Computed values

Crystal & Case & Theory & Remark & Result \\
\hline
Al-terminated (001) surface of θ-CuAl₂ with one first-layer Al atom replaced by S & - & rev-vdW-DF2 & this method missed its lab check on pure metals; metastable, as the impurity lies lower away from the site & S_Al defect formation energy with chemical potentials from gas-phase H₂S minus H₂ for S and the elemental solid for Al -0.68 eV; segregation energy relative to the equivalent site 4.7 Å below the surface (negative if this site is favored) -1.10 eV \\
boron replacing one ruthenium atom in the topmost atomic plane of the aluminum/ruthenium-terminated (110) surface of RuAl & B relaxes off the site & BEEF-vdW on rescaled rev-vdW-DF2 geometries & the same calculation in rev-vdW-DF2 missed its lab check on pure metals & ΔE_sub (B from BH₃(g) − 3/2 H₂(g), Ru to Ru(s)) 0.09 eV; segregation energy relative to the equivalent site 4.2 Å below the surface (negative if this site is favored) -1.34 eV \\
tin replacing one silicon atom in the topmost atomic plane of the cobalt/silicon-terminated (110) surface of CoSi₂ & - & r2SCAN+rVV10 on rescaled rev-vdW-DF2 geometries & the same calculation in rev-vdW-DF2 missed its lab check on pure metals & E_f(Sn_Si) with μ_Sn from solid α-Sn and μ_Si from solid Si 0.03 eV; segregation energy relative to the equivalent site 3.8 Å below the surface (negative if this site is favored) -1.74 eV \\
single substitutional N impurity in the surface plane of Ti(0001) & N relaxes off the site & BEEF-vdW on rescaled rev-vdW-DF2 geometries & the same calculation in rev-vdW-DF2 missed its lab check on pure metals; magnetic, but relaxed without spin & ΔE_sub (N from NH₃(g) − 3/2 H₂(g), Ti to Ti(s)) -1.55 eV; segregation energy relative to the equivalent site 4.5 Å below the surface (negative if this site is favored) -1.32 eV \\
CoSi(100) slab with one Sb atom substituted at the Co site 0.9 Å below its Co/Si-terminated surface & Sb relaxes off the site & BEEF-vdW on rescaled rev-vdW-DF2 geometries & the same calculation in rev-vdW-DF2 missed its lab check on pure metals; the clean slab may be magnetic & substitution energy of Sb for Co (Sb referenced to gas-phase SbH₃ minus 3/2 H₂, Co to ferromagnetic bulk Co) -1.02 eV \\
NiSi(111) slab with one Br atom substituted at the Si site 0.3 Å below its Ni/Si-terminated surface & axes b < a < c, Br relaxes off the site & r2SCAN+rVV10 on rescaled rev-vdW-DF2 geometries & the same calculation in rev-vdW-DF2 missed its lab check on pure metals & substitutional formation energy E_f (μ_Br from gaseous HBr minus 1/2 H₂, μ_Si from bulk solid Si) -0.30 eV; segregation energy relative to the equivalent site 4.9 Å below the surface (negative if this site is favored) -3.72 eV \\
substitutional Si at a top-layer Ni site of the Ni-terminated δ-Ni₂Si(100) surface & axes b < a < c & RPBE on rescaled rev-vdW-DF2 geometries & the same calculation in rev-vdW-DF2 missed its lab check on pure metals; the clean slab may be magnetic & E_sub (Si from Si(s), Ni to FM Ni(s)) 0.02 eV \\
single Cl_Si defect 3.0 Å beneath the Si-terminated NiSi₂(111) surface & - & rev-vdW-DF2 & this method missed its lab check on pure metals & substitutional formation energy E_f (μ_Cl from gaseous HCl minus 1/2 H₂, μ_Si from bulk solid Si) 2.75 eV; segregation energy relative to the equivalent site 4.6 Å below the surface (negative if this site is favored) -0.09 eV \\
Ni in place of one Ir atom 3.5 Å below the Si-terminated IrSi(011) surface & axes b < a < c & BEEF-vdW on rescaled rev-vdW-DF2 geometries & the same calculation in rev-vdW-DF2 missed its lab check on pure metals & substitution energy relative to bulk Ir and ferromagnetic bulk Ni 0.09 eV \\
hafnium incorporated substitutionally at one site in the highest atomic plane of the stepped molybdenum (321) surface & - & r2SCAN+rVV10 on rescaled rev-vdW-DF2 geometries & the same calculation in rev-vdW-DF2 missed its lab check on pure metals & substitutional energy of Hf at the Mo site (μ_Hf and μ_Mo from the pure solids) -0.97 eV; segregation energy relative to the equivalent site 4.0 Å below the surface (negative if this site is favored) -0.51 eV \\
Cl in place of one Rh atom 4.3 Å below the Rh(111) surface & - & BEEF-vdW on rescaled rev-vdW-DF2 geometries & the same calculation in rev-vdW-DF2 missed its lab check on pure metals & substitutional formation energy E_f (μ_Cl from gaseous HCl minus 1/2 H₂, μ_Rh from bulk solid Rh) 3.54 eV \\
CoAl(110) slab with one Ga atom substituted at the Co site 0.2 Å below its Al/Co-terminated surface & - & BEEF-vdW on rescaled rev-vdW-DF2 geometries & the same calculation in rev-vdW-DF2 missed its lab check on pure metals & substitution energy of Ga for Co (Ga referenced to gas-phase GaH₃ minus 3/2 H₂, Co to ferromagnetic bulk Co) -1.51 eV; segregation energy relative to the equivalent site 4.1 Å below the surface (negative if this site is favored) -2.26 eV \\
substitutional Si at a site 3.7 Å below the Cu(110) surface & - & BEEF-vdW on rescaled rev-vdW-DF2 geometries & the same calculation in rev-vdW-DF2 missed its lab check on pure metals & substitutional energy of Si at the Cu site (μ_Si and μ_Cu from the pure solids) -0.14 eV \\
Ir in place of one W atom in the top plane of the W(110) surface & - & rev-vdW-DF2 & this method missed its lab check on pure metals & substitutional energy of Ir at the W site (μ_Ir and μ_W from the pure solids) -0.57 eV; segregation energy relative to the equivalent site 4.4 Å below the surface (negative if this site is favored) -1.26 eV \\
Al_Ti defect at a depth of 4.2 Å in Si-terminated C49-TiSi₂(021) & axes a < c < b & BEEF-vdW on rescaled rev-vdW-DF2 geometries & the same calculation in rev-vdW-DF2 missed its lab check on pure metals; the real surface would probably be partly covered by its own adatoms & substitutional energy of Al at the Ti site (μ_Al and μ_Ti from the pure solids) 3.44 eV \\
Al_Ta in a-Ta₄₀W₃₅Si₂₅ & mean over sites & RPBE on r2SCAN geometries & not checked against measurements; a learned potential made the glass; only 2 sites gave a value & E_f of the substitutional defect relative to bulk Al and bulk Ta 0.42 eV \\
Li on Ta's site in amorphous TaN & mean over sites & RPBE on r2SCAN geometries & not checked against measurements; a learned potential made the glass & E_f of the substitutional defect relative to bulk Li and bulk Ta -0.03 eV \\
substitutional Ta at a site 4.6 Å below the Ru(101̄0) surface & - & BEEF-vdW on rescaled rev-vdW-DF2 geometries & the same calculation in rev-vdW-DF2 missed its lab check on pure metals & substitutional energy of Ta at the Ru site (μ_Ta and μ_Ru from the pure solids) -0.79 eV \\
Mo in place of one Si atom in the top plane of the Si-terminated Mo3Si(110) surface & - & r2SCAN+rVV10 on rescaled rev-vdW-DF2 geometries & the same calculation in rev-vdW-DF2 missed its lab check on pure metals & substitutional energy of Mo at the Si site (μ_Mo and μ_Si from the pure solids) 2.93 eV; segregation energy relative to the equivalent site 3.2 Å below the surface (negative if this site is favored) 0.60 eV \\
copper substituted for one silicon atom 2.6 Å beneath the silicon-terminated (011) surface of RhSi with the MnP-type structure & axes b < a < c & rev-vdW-DF2 & this method missed its lab check on pure metals & substitutional energy of Cu at the Si site (μ_Cu and μ_Si from the pure solids) 2.55 eV; segregation energy relative to the equivalent site 4.2 Å below the surface (negative if this site is favored) 0.11 eV \\
In_Al defect 2.7 Å beneath the Al-terminated (110) surface of γ-TiAl & indices of the four-atom cell & BEEF-vdW on rescaled rev-vdW-DF2 geometries & the same calculation in rev-vdW-DF2 missed its lab check on pure metals & ΔE_sub (In from InH₃(g) − 3/2 H₂(g), Al to Al(s)) -1.23 eV; segregation energy relative to the equivalent site 5.5 Å below the surface (negative if this site is favored) -0.02 eV \\
F in place of one Ta atom 0.9 Å below the N-terminated ε-TaN(10-11) surface & F relaxes off the site & r2SCAN+rVV10 on rescaled rev-vdW-DF2 geometries & the same calculation in rev-vdW-DF2 missed its lab check on pure metals; metastable, as the impurity lies over 1 eV lower away from the site & substitutional formation energy E_f (μ_F from gaseous HF minus 1/2 H₂, μ_Ta from bulk solid Ta) 1.63 eV; segregation energy relative to the equivalent site 3.3 Å below the surface (negative if this site is favored) -2.73 eV \\
Mo/Si-terminated tetragonal MoSi₂(110) with one Mo atom at 2.3 Å depth replaced by As & As relaxes off the site & r2SCAN+rVV10 on rescaled rev-vdW-DF2 geometries & the same calculation in rev-vdW-DF2 missed its lab check on pure metals; metastable, as a structure with a displaced host atom lies lower & ΔE_sub (As from AsH₃(g) − 3/2 H₂(g), Mo to Mo(s)) 4.00 eV; segregation energy relative to the equivalent site 4.6 Å below the surface (negative if this site is favored) -1.08 eV \\
stepped Ir(211) with one Ir atom at a depth of 0.7 Å replaced by Ag & - & RPBE on rescaled rev-vdW-DF2 geometries & the same calculation in rev-vdW-DF2 missed its lab check on pure metals & substitutional energy of Ag at the Ir site (μ_Ag and μ_Ir from the pure solids) 0.26 eV; segregation energy relative to the equivalent site 4.6 Å below the surface (negative if this site is favored) -1.38 eV \\